First-principles data

Pd5Ga3 (Cmmm, no. 65); r2SCAN; formation energy: -0.62 eV/atom
Ba2HfZrO6 (P4/mmm, no. 123); r2SCAN; formation energy: -3.62 eV/atom
lanthanum sulfide bromide (LaSBr) (Pmn2_1, no. 31); PBE; formation energy: -2.14 eV/atom
NbVO5 (P2_1/m, no. 11); r2SCAN+D4; formation energy: -2.69 eV/atom